Ca$_2$RhH$_6$ in P4/mmm, tetragonal
functional: r²SCAN
electrical resistivity due to phonon scattering at 77 K, calculated with Ziman's formula and the r2SCAN functional: 0.40 μΩ-cm
phonon-limited (1/ρ)(dρ/dT) at T = 300 K: 0.658 % per K
plasma energy ħω_p (r2SCAN): 3.45 eV
r2SCAN resistivity of a square wire of width 8 nm at 300 K: 4.0 μΩ-cm